{"formula": "Ag2BaSn2(102)", "sg": "I4/mmm, No. 139", "xc": "r2SCAN+rVV10", "workfunction [eV]": 3.52}
{"formula": "Hf6In2N(111)", "sg": "Fm-3m, No. 225", "xc": "DFT-r2SCAN", "workfunction [eV]": 4.38}
{"formula": "C4Nb5Zr(11-2)", "sg": "C2/m, No. 12", "xc": "DFT-r2SCAN", "workfunction [eV]": 3.80}
{"formula": "ZnNi2O3(O2)", "sg": "C2/m", "case": "(20-1) surface", "xc": "DFT-r2SCAN", "workfunction [eV]": 5.87}
{"formula": "Ca2Pt3Sn5(100)", "sg": "Cmc21, No. 36", "xc": "DFT-r2SCAN", "workfunction [eV]": 4.08}
{"formula": "Fe5Co", "sg": "Cmmm", "case": "(101) surface", "xc": "DFT-r2SCAN", "workfunction [eV]": 4.13}
{"formula": "Pr3Mg7In4", "sg": "C2/m", "case": "(112) surface", "xc": "r2SCAN+rVV10", "workfunction [eV]": 3.79}
{"formula": "BaCaSn2(010)", "sg": "Cmcm, No. 63", "xc": "DFT-r2SCAN", "workfunction [eV]": 2.15}
{"formula": "NbSi", "sg": "Pnma", "case": "(110) surface", "xc": "DFT-r2SCAN", "workfunction [eV]": 4.10}
{"formula": "Hf3O(11-26)", "sg": "R-3c, No. 167", "xc": "DFT-r2SCAN", "workfunction [eV]": 3.44}
{"formula": "CuGe2La(001)", "sg": "Cmcm, No. 63", "xc": "DFT-r2SCAN", "workfunction [eV]": 3.73}
{"formula": "CuHf5Pb3(10-10)", "sg": "P63/mcm, No. 193", "xc": "DFT-r2SCAN", "workfunction [eV]": 4.33}
{"formula": "B6Ho(211)", "sg": "Pm-3m, No. 221", "xc": "DFT-r2SCAN", "workfunction [eV]": 4.49, "expt.": "B6Ho (Pm-3m): work function = 3.42 eV (thermionic emission)"}
{"formula": "Ag2In5Sr(121)", "sg": "Immm, No. 71", "xc": "DFT-r2SCAN", "workfunction [eV]": 3.91}
{"formula": "Au6Cs8Na(11-23)", "sg": "R-3, No. 148", "xc": "DFT-r2SCAN", "workfunction [eV]": 1.53}
{"formula": "CDy3Sn(310)", "sg": "Pm-3m, No. 221", "xc": "DFT-r2SCAN", "workfunction [eV]": 2.87}
{"formula": "AsNi6Si(111)", "sg": "P4/mmm, No. 123", "case": "no spin", "xc": "DFT-r2SCAN", "workfunction [eV]": 4.84}
{"formula": "Re3Rh", "sg": "P63/mmc", "case": "(10-10) surface", "xc": "DFT-r2SCAN", "workfunction [eV]": 4.76}
{"formula": "Nb2NiSi2(201)", "sg": "P4/mbm, No. 127", "case": "no spin", "xc": "DFT-r2SCAN", "workfunction [eV]": 4.55}
{"formula": "PTi3(001)", "sg": "P42/n, No. 86", "xc": "DFT-r2SCAN", "workfunction [eV]": 3.87}
{"formula": "Ni2Rh(110)", "sg": "Immm, No. 71", "xc": "DFT-r2SCAN", "workfunction [eV]": 4.94}
{"formula": "CaGe2Ir2(105)", "sg": "I4/mmm, No. 139", "xc": "DFT-r2SCAN", "workfunction [eV]": 3.68}
{"formula": "Al23B50(010)", "sg": "P-1, No. 2", "xc": "DFT-r2SCAN", "workfunction [eV]": 4.49}
{"formula": "NiRh2Se4(20-1)", "sg": "C2/m, No. 12", "xc": "r2SCAN+rVV10", "workfunction [eV]": 5.25}